Calculations on a neutral Se vacancy (next to 3 W) in HfWS2Se2 in P3m1 (24-atom cell, from the pure elements) with rev-vdW-DF2 yield a formation enthalpy of 3.73 eV.
With r2SCAN, we obtain for a neutral vacancy on the oxygen sublattice (VO) in body-centered tetragonal ZnO (in-plane strain: +3% biaxial, plane: (001), cell size: 32 atoms, μ_O at the O-rich limit) a formation enthalpy of 4.23 eV.
Calculations on neutral hydrogen in an interstitial position ($\mathrm{H_{i}}$) in ordered Sn$_{0.75}$Si$_{0.25}$O$_2$ in #65 (24-atom supercell, elemental reference states) with SevenNet-l3i5+D3(BJ) (machine-learned potential) yield a formation enthalpy of 0.78 eV.
Calculations on a neutral vacancy on the copper sublattice (VCu) in Cu$_3$InO$_2$ in #166 (24-atom supercell, elemental reference states) with revPBE yield a formation enthalpy of 0.17 eV.
With SevenNet-0 (machine-learned potential), we obtain for a neutral Nb vacancy (site 1 of 2) in Hf3ZrNb2N6 in P3m1 (36-atom cell, from the pure elements) a formation enthalpy of 0.81 eV.
Calculations on a neutral Se-on-Hg antisite in CdHgSSe in P3m1 (36-atom cell, from the pure elements) with PET-MAD-S 1.6+D3(BJ) (machine-learned potential) yield a formation enthalpy of 1.91 eV.
Calculations on a neutral vacancy on the hafnium sublattice (VHf) in HfOS in #198 (24-atom supercell, elemental reference states) with revPBE (remark: doubtful: it includes the strain energy of another functional's geometry) yield a formation enthalpy of 11.47 eV.
With LDA, we obtain for a neutral vacancy on the selenium sublattice (VSe) (site 2 of 4) in ordered W$_{0.75}$Mo$_{0.25}$Se$_2$ in #187 (36-atom supercell, elemental reference states) (remark: doubtful: it includes the strain energy of another functional's geometry) a formation enthalpy of 3.25 eV.
Calculations on a neutral vacancy on the sodium sublattice (VNa) in Bi$_3$Na in #194 (bismuth-rich, 24 atoms/cell) with PBEsol yield a formation enthalpy of 0.37 eV.
Calculations on a neutral vacancy on the aluminum sublattice (VAl) (site 3 of 3) in ordered Ga$_{0.5}$Al$_{1.5}$O$_3$ in #8 (30-atom supercell, elemental reference states) with MACE-MPA-0 (machine-learned potential) yield a formation enthalpy of 12.71 eV.
Calculations on the neutral aluminum self-interstitial ($\mathrm{Al_{i}}$) in zinc-blende AlSb (antimony-rich, 32 atoms/cell) with PET-OMat-S (machine-learned potential) yield a formation enthalpy of 2.25 eV.
With SevenNet-l3i5+D3(BJ) (machine-learned potential), we obtain for a neutral vacancy on the selenium sublattice (VSe) (site 2 of 2) in rhombohedral InSe (selenium-rich, 28 atoms/cell) a formation enthalpy of 2.01 eV.